Calculated properties

compound, space group, functional, volume [A^3/atom]
BaYCuMnO5, "P4/nmm, no. 129", r2SCAN, 12.5